Within HLE17, Co3Sn2Ge2 (Immm) is found to have a magnetization M of 0.30 μ_B/atom.

Cu2GeS3 (Imm2, #44) was studied in EV93, where its DOS within ~0.2 eV of EF equals 0.065 states/eV per atom.

Within PET-OMat-S (machine-learned potential), Al2PtCo2La (Cccm, #66) is found to have a K0 of 126 GPa.

Fe5CoAl3Si3 (Imm2) was studied in TM, where its DOS within ~0.4 eV of EF equals 0.629 states/eV per atom.